We ran rev-vdW-DF2//r2SCAN+rVV10 on H2 adsorbed on a full inhibitor layer of trimethoxy(phenyl)silane (bound by SiPh(OMe)3 + H* → SiC8H11O2* + CH4O; 2.1 per nm²) on a-SiO2 with a surface OH coverage of 4.1 per nm² (slab cell with a surface area of 1.45 nm²) (remark: r2SCAN+rVV10 missed its lab check on layers' densities and losses; one patch of a glass that a learned potential made; the slab has a lower form) and found that its adsorption energy for molecular (undissociated) adsorption, negative if favourable is -0.05 eV.
When tetrakis(dimethylamido)hafnium adsorbed on a full inhibitor layer of butanethiol (bound by BuSH + OH* → C4H9S* + H2O; 2.7 per nm²) on a-TiO2 with a surface OH coverage of 4.1 per nm² (slab cell with a surface area of 1.46 nm²) is calculated with rev-vdW-DF2//r2SCAN+rVV10 (remark: not checked against measurements; one patch of a glass that a learned potential made), the adsorption energy for molecular (undissociated) adsorption, negative if favourable is -1.59 eV.
When MoO2Cl2 adsorbed on a full inhibitor layer of (dimethylamino)trimethylsilane (bound by SiMe3(NMe2) + H* → SiC3H9* + C2H7N; 2.7 per nm²) on amorphous Al2O3 with 7.2 OH per nm² (1.11 nm² cell) is calculated with r2SCAN+rVV10 (remark: not checked against measurements; one patch of a glass that a learned potential made; the slab has a lower form), the adsorption energy for molecular (undissociated) adsorption, negative if favourable is -0.65 eV.
We ran optB88-vdW//r2SCAN+rVV10 on (cyclopentadienyl)tris(dimethylamido)hafnium adsorbed on a full inhibitor layer of N,N-dimethylaniline (bound by PhNMe2 → C8H10N* + ½ H2; 1.9 per nm²) on Ru(0001) (clean surface) (slab cell with a surface area of 1.57 nm²) (remark: not checked against measurements) and found that its adsorption energy for molecular (undissociated) adsorption, negative if favourable is -0.95 eV.
When RuO4 adsorbed on β-Si3N4(0001) with 6.0 OH and 6.0 NH per nm² (1.50 nm² cell) is calculated with rev-vdW-DF2//r2SCAN+rVV10 (remark: not checked against measurements; the slab has a lower form), the adsorption energy for molecular (undissociated) adsorption, negative if favourable is -0.33 eV.
We ran rev-vdW-DF2//r2SCAN+rVV10 on RuO4 adsorbed on a full inhibitor layer of methanesulfonic acid (bound by MeSO3H → CH3SO3* + ½ H2; 5.4 per nm²), less one molecule per cell, on bare Cu(111) (1.48 nm² cell) (remark: not checked against measurements; the inhibitors move aside, over an unknown barrier; the reference layer relaxed to a lower form) and found that its adsorption energy for molecular (undissociated) adsorption, negative if favourable is -1.23 eV.
We ran optB88-vdW//r2SCAN+rVV10 on MoCl5 adsorbed on a full inhibitor layer of iodoethane (bound by EtI → C2H4* + I* + ½ H2; 2.7 per nm²) on bare W(110) (1.48 nm² cell) (remark: not checked against measurements; it binds more strongly between the inhibitors; the adsorbed precursor is ionized, so this holds only at about one per cell) and found that its adsorption energy for molecular (undissociated) adsorption, negative if favourable is -1.58 eV.
When H2 adsorbed on Si(100)-(2×1), with one H on each dimer atom (1.18 nm² cell) is calculated with r2SCAN+rVV10 (remark: not checked against measurements), the adsorption energy for molecular (undissociated) adsorption, negative if favourable is -0.04 eV.
When bis(cyclopentadienyl)dimethylhafnium adsorbed on a-HfO2 with a surface OH coverage of 6.7 per nm² (slab cell with a surface area of 1.19 nm²) is calculated with optB88-vdW//r2SCAN+rVV10 (remark: not checked against measurements; one patch of a glass that a learned potential made), the adsorption energy for molecular (undissociated) adsorption, negative if favourable is -1.34 eV.
When tetrakis(dimethylamido)hafnium adsorbed on a full inhibitor layer of butanal (bound by butanal + H* → C4H9O*; 3.0 per nm²) on hydroxylated monoclinic ZrO2 (-111) surface with a bridging OH density of 4.5 nm⁻² (slab cell with a surface area of 1.33 nm²) is calculated with ωB97M-V//r2SCAN+rVV10 (remark: not checked against measurements), the adsorption energy for molecular (undissociated) adsorption, negative if favourable is -0.92 eV.
When MoOCl4 adsorbed on a full inhibitor layer of butylphosphonic acid (bound by BuPO3H2 → PC4H10O3* + ½ H2; 5.6 per nm²), less one molecule per cell, on clean TiN(100) (slab cell with a surface area of 1.78 nm²) is calculated with rev-vdW-DF2//r2SCAN+rVV10 (remark: not checked against measurements; the adsorbed precursor is ionized, so this holds only at about one per cell), the adsorption energy for molecular (undissociated) adsorption, negative if favourable is -1.45 eV.